Computed values

compound, system, theory, remark, result
OH-terminated amorphous HfO2 (6.7 OH nm⁻²), "reaction [C2H3O2]* + Hf(OtBu)4 → OtBu* + [C2H3O2]Hf(OtBu)3* (Hf(OtBu)4 = tetrakis(tert-butoxo)hafnium) at a full inhibitor layer of acetic acid (bound by AcOH + OH* → C2H3O2* + H2O; 6.7 per nm²), A = 1.19 nm² per cell", rev-vdW-DF2//r2SCAN+rVV10, "not checked against measurements; crowded by its periodic images; from a constrained structure, not a true saddle; one patch of a glass that a learned potential made; other bonds change too", activation barrier (from the adsorbed state) 2.22 eV
otherwise bare Si(001)-(2×1), "reaction CH3* + H* → CH4(g) (recombinative desorption) at neighbouring atoms of two dimers in one row (Si-CH3 and Ge-H), A = 2.36 nm² per surface cell", r2SCAN+rVV10, this method missed its lab check on barriers, activation barrier 2.59 eV; reverse barrier (from the adsorbed products) 1.43 eV
"Si(100)-(2×1), with one H on each dimer atom", "etch step (*Si)2(*SiH)SiF + HF(g) → (*Si)2SiF2 + *SiH2 (HF breaking the Si-Si dimer bond; biaxially strained by -2%), 1.14 nm² cell", RPBE//r2SCAN+rVV10, r2SCAN+rVV10 missed its lab check on barriers, activation barrier (from the adsorbed state) 1.49 eV; transition-state energy (relative to the separated reactants) 1.44 eV; reverse barrier 2.32 eV
"dried amorphous SiO2, with strained, exposed Si and 1.4 free OH per nm²", "reaction O-H* + PCl3 → O-PCl2* + HCl, 1.45 nm² cell", HSE06-D3(BJ)//r2SCAN+rVV10, r2SCAN+rVV10 missed its lab check on barriers; one patch of a glass that a learned potential made; the slab has a lower form, activation barrier (from the adsorbed state) 1.49 eV; transition-state energy (relative to the separated reactants) 0.77 eV